Simulation summary

HfTi5N4 (space group P-1), neutral N vacancy (next to 1 Hf and 5 Ti), 30-atom cell by r²SCAN -> DOS within ~0.4 eV of EF 0.584 states/eV per atom
Cu₂PtNiAl₄ (space group P4/mmm) by r²SCAN -> DOS within ~0.4 eV of EF 0.221 states/eV per atom, arithmetic mean of the Voigt and Reuss shear moduli 61.95 GPa, Hill Young's modulus EH 165.2 GPa, c11 203.8 GPa, c12 145.4 GPa, c13 149.2 GPa
ScVF₆ (space group Fm-3m), neutral vanadium antisite on the Sc site, 32 atoms per supercell by TM (remark: doubtful: the cells may be in different spin or electronic states, so their differences needn't come from the stated change) -> DOS within ~0.4 eV of EF 0.457 states/eV per atom
In2AlAs3 (space group P-3m1), neutral As vacancy (next to 6 In), 24-atom cell by r²SCAN (remark: doubtful) -> DOS within ~0.4 eV of EF 0.316 states/eV per atom